First-principles data

With PET-OMat-S (machine-learned potential), we obtain for MnNi2Pd2Cu3 (#123) (SL with (m, n) = (2, 2)) (remark: not the ground state) a compression modulus of 142 GPa.
With r2SCAN+D4, we obtain for an isolated sheet of Po2Bi2S (bilayer, 0° twist, Po atop S) an ionization energy of 5.0 eV.